First-principles data

Within transition-state theory on PBEsol with r²SCAN+rVV10's prefactor, a Hf adatom on Mg(0001) (remark: the same calculation in r2SCAN+rVV10 missed its lab check on barriers; a lower site may have been missed; the adatom is partly embedded, or the surface buckles under it; only a scale, as the barrier is under 3 kT) is found to have a k_hop per path along the easiest direction (T = 250 °C) of 6.9e+10 s⁻¹ and a k_hop per path along the easiest direction (T = 400 °C) of 1.3e+11 s⁻¹.

Within transition-state theory on RPBE with r²SCAN+rVV10's prefactor, a single Co adatom on Cu(111) with Zr in a quarter of its top layer (remark: not checked against measurements; the adatom is metastable, as it's lower once it enters or rearranges the surface; functionals disagree on its spin; the added element's arrangement is assumed) is found to have a k_hop per path along the easiest direction (T = 25 °C) of 6.1e+06 s⁻¹, a k_hop per path along the easiest direction (T = 100 °C) of 9.2e+07 s⁻¹, a k_hop per path along the easiest direction (T = 250 °C) of 2e+09 s⁻¹ and a k_hop per path along the easiest direction (T = 400 °C) of 1.1e+10 s⁻¹.

a Nb adatom on Ta(110) was studied in transition-state theory on r²SCAN+rVV10 (remark: this method missed its lab check on barriers; functionals disagree on its spin), where its k_hop per path along the easiest direction (T = 25 °C) equals 240000 s⁻¹, its k_hop per path along the easiest direction (T = 100 °C) equals 6.1e+06 s⁻¹, its k_hop per path along the easiest direction (T = 250 °C) equals 2.5e+08 s⁻¹ and its k_hop per path along the easiest direction (T = 400 °C) equals 1.9e+09 s⁻¹.

Within transition-state theory on RPBE with r²SCAN+rVV10's prefactor, an adsorbed Na monomer on TiN(111) precovered with one monolayer of O in the positions of the next N atoms (remark: the same calculation in r2SCAN+rVV10 missed its lab check on barriers; an idealized termination) is found to have a k_hop per path along the easiest direction (T = 25 °C) of 3.2e+10 s⁻¹ and a k_hop per path along the easiest direction (T = 100 °C) of 8.3e+10 s⁻¹.

a N adatom on Ag(100) was studied in transition-state theory on RPBE with r²SCAN+rVV10's prefactor (remark: the same calculation in r2SCAN+rVV10 missed its lab check on barriers), where its k_hop per path along the easiest direction (T = 25 °C) equals 0.50 s⁻¹, its k_hop per path along the easiest direction (T = 100 °C) equals 210 s⁻¹, its k_hop per path along the easiest direction (T = 250 °C) equals 200000 s⁻¹ and its k_hop per path along the easiest direction (T = 400 °C) equals 9.1e+06 s⁻¹.

a single Ga adatom on monolayer WSe2 was studied in transition-state theory on HSE06//r²SCAN+rVV10 with r²SCAN+rVV10's prefactor (remark: the same calculation in r2SCAN+rVV10 missed its lab check on barriers; only a scale, as the barrier is under 3 kT), where its k_hop per path along the easiest direction (T = 100 °C) equals 9.5e+10 s⁻¹, its k_hop per path along the easiest direction (T = 250 °C) equals 2.1e+11 s⁻¹ and its k_hop per path along the easiest direction (T = 400 °C) equals 3.3e+11 s⁻¹.

Within transition-state theory on HSE06//r²SCAN+rVV10 with r²SCAN+rVV10's prefactor, an adsorbed Cr monomer on ML 1T-SnS2 (remark: the same calculation in r2SCAN+rVV10 missed its lab check on barriers) is found to have a k_hop per path along the easiest direction (T = 25 °C) of 5.2e-07 s⁻¹, a k_hop per path along the easiest direction (T = 100 °C) of 0.0041 s⁻¹, a k_hop per path along the easiest direction (T = 250 °C) of 110 s⁻¹ and a k_hop per path along the easiest direction (T = 400 °C) of 33000 s⁻¹.

Within transition-state theory on r²SCAN+rVV10, Co/Pt(2 ML)/Ir(111) (single adatom, pseudomorphic film) (remark: not checked against measurements; the added element's arrangement is assumed; only a scale, as the barrier is under 3 kT) is found to have a k_hop per path along the easiest direction (T = 400 °C) of 1.5e+11 s⁻¹.